Compound & Case & Theory & Remark & Result \\
\hline
interstitial O near the interface of SiO2 on the polar faces of 4H-SiC & 0.3 Å into the 4H-SiC from interface 1, the Si face, (0001), of 4H-SiC against SiO2, bonded to 1 C + 1 Si at charge 0, bonded to 4 Si at charge -2 & DFT (r2SCAN) & one site in one model; one charge is only metastable; its depth differs with its charge; the same calculation in HSE06 missed its lab check & (0/-1) charge transition level above the VBM of 4H-SiC 5.46 eV; (0/-2) charge transition level above the VBM of 4H-SiC 3.11 eV \\
H_i near the Al₂O₃/4H-SiC(0001) interface & 2.5 Å into the 4H-SiC from interface 2, the C face, (000-1), of 4H-SiC against Al2O3, bonded to 1 C + 1 Si at charge +1, bonded to 1 C at charge -1 & DFT (r2SCAN) & one site in one model; the same calculation in HSE06 missed its lab check & (+1/-1) charge transition level above the VBM of 4H-SiC 1.52 eV \\